compound	theory	result
film of NaCl-type PaN(100) on rhombohedral LaAlO$_3$(01-12)	r2SCAN+rVV10	shortest interatomic distance across the interface 2.23 Å
film of orthorhombic LaRh(010) on β-TeO$_3$(12-32)	r2SCAN+rVV10	shortest interatomic distance across the interface 2.11 Å; interface dipole barrier -3.71 eV
film of tetragonal Ni$_2$B(110) on cubic Ge(111)	r2SCAN+rVV10	shortest interatomic distance across the interface 2.41 Å
film of C49 ZrSi$_2$(010) on rhombohedral Ga$_2$O$_3$(01-12)	r2SCAN+rVV10	shortest interatomic distance across the interface 2.07 Å; interface dipole barrier 0.07 eV